First-principles data

| compound | space group | theory | result |
|---|---|---|---|
| Ca4Ga3Al3O12Te | No. 218 | r2SCAN | maximum electromechanical coupling coefficient k_t² 2.9 %; maximum longitudinal piezoelectric strain coefficient 8.4 pC/N; maximum longitudinal piezoelectric constant e33 0.56 C m⁻²; highest e31,f of a substrate-clamped film 0.57 C m⁻²; maximum longitudinal piezoelectric voltage coefficient 99.5 mV m/N; maximum piezoelectric energy-harvesting FOM (e31,f)²/(ε_0ε_r) 4.0 GPa |
| ScBr2 | No. 164 | r2SCAN+rVV10 | volume 26 Å3/atom |
| Rh2Ge3Te3 | R-3 | r2SCAN+rVV10 | ρ 7.43 g/cm3; cohesive energy of the solid 4.31 eV per atom; density of states at the Fermi energy 0.005 per eV per atom |
| γ-indium monoselenide | No. 160 | r2SCAN+rVV10 with independent particles and r2SCAN+rVV10's gap, where absorption reaches 1 per μm | threshold energy hν for an absorption coefficient of 1 per micron 1.03 eV |
| NaZrO(BO3) | Pnma | HSE06 | calculated minimum direct energy gap 5.55 eV |
| D03 Cu3Sn | - | r2SCAN, from the optical spectrum | Drude plasma frequency 7.85 eV |
| Cs2KYCl6 | Fm-3m | time-dependent LDA | main EELS peak energy (TDDFT) 21.4 eV |
| ordered In0.5Al0.5Se | No. 140 | r2SCAN+rVV10 | ρ 4.91 g/cm3; energy above the convex hull of competing phases 50 meV atom⁻¹; cohesive energy of the solid 3.73 eV per atom; density of states at the Fermi energy 0.02 per eV per atom |